Simulation summary

| crystal | space group | case | method | remark | result |
|---|---|---|---|---|---|
| tetragonal Co1 Ni1 Pd1 | I4mm | - | DFT-PBE | - | density of states N(E) averaged over approximately EF ± 0.2 eV 1.109 states/eV per atom; ⟨vF⟩ 3.039 10⁵ m/s; spin polarisation of the electronic states near the Fermi level -69.11 %; VRH shear modulus G 82.51 GPa; Young's modulus (Voigt–Reuss–Hill average) 215.6 GPa; c11 322.9 GPa |
| rhombohedral Ag (metallic silver) | R-3m | (0001) surface, 14.2 Å film | DFT-PBEsol | - | density of states N(E) averaged over approximately EF ± 0.2 eV 0.290 states/eV per atom |
| AuIn4 | Ccce | (001) surface, 12.8 Å film | PBE+D3(BJ) | - | density of states N(E) averaged over approximately EF ± 0.2 eV 0.453 states/eV per atom |
| orthorhombic S3 Te1 V1 W1 | Pmn2_1 | nanosheet, 1 layer | optB88-vdW | - | density of states N(E) averaged over approximately EF ± 0.2 eV 0.570 states/eV per atom |
| WCrSi4 | C2/m | (010) surface, 9.4 Å film | DFT-r2SCAN | doubtful | density of states N(E) averaged over approximately EF ± 0.2 eV 0.590 states/eV per atom |
| hexagonal Al1 Hf1 | P-6m2 | - | r²SCAN+D3(BJ)-ATM | - | density of states N(E) averaged over approximately EF ± 0.2 eV 1.026 states/eV per atom; ⟨vF⟩ 3.938 10⁵ m/s |
| rhombohedral Bi1 Cd1 Sb1 Sn1 | R3m | (11-20) surface, 9.4 Å film | DFT-PBEsol | doubtful | density of states N(E) averaged over approximately EF ± 0.2 eV 0.155 states/eV per atom |
| monoclinic Se4 Sn1 Ti1 | P2/m | - | DFT (LDA) | - | density of states N(E) averaged over approximately EF ± 0.2 eV 0.312 states/eV per atom |
| Pd (palladium) | - | (001) surface, 9.8 Å film | DFT-PBE | - | density of states N(E) averaged over approximately EF ± 0.2 eV 2.125 states/eV per atom |
| δ-titanium(II) hydride | Fm-3m | (110) surface, 13.9 Å film | DFT-PBEsol | - | density of states N(E) averaged over approximately EF ± 0.2 eV 0.542 states/eV per atom |
| NiAl (nickel monoaluminide) | - | (110)-oriented slab, about 10 Å thick, with Fe for the outermost Al | DFT-PBEsol | - | density of states N(E) averaged over approximately EF ± 0.2 eV 0.779 states/eV per atom; spin polarisation of the electronic states near the Fermi level -46.73 %; max. atomic spin moment ms 2.972 μ_B |
| orthorhombic Mo1 Si6 W2 | Fmmm | (001) surface, 13.7 Å film | DFT-r2SCAN | - | density of states N(E) averaged over approximately EF ± 0.2 eV 0.373 states/eV per atom |